Q: What does DFT (r2SCAN) give for a Ga atom (bonded to 6 O at 1.90 to 2.13 Å) in a-In–Ga–Zn–O with cation ratio In:Ga:Zn = 2:2:1 (undefected host, quenched structure no. 8) (remark: such values missed their lab check; a learned potential made the glass)?
A: The C_Q(⁷¹Ga) is -15.4 MHz and the electric-field-gradient (EFG) asymmetry η is 0.42.

Task: estimate the r2SCAN+rVV10 result for NbCl5 adsorbed on Si(100)-(2×1), with one OH and one H on each dimer, and every OH on the same side of the row (coverage 0.85 per nm², intact) (remark: not checked against measurements).
Answer: adsorption energy, defined as E(adsorbate/surface) − E(surface) − E(free adsorbate) -1.40 eV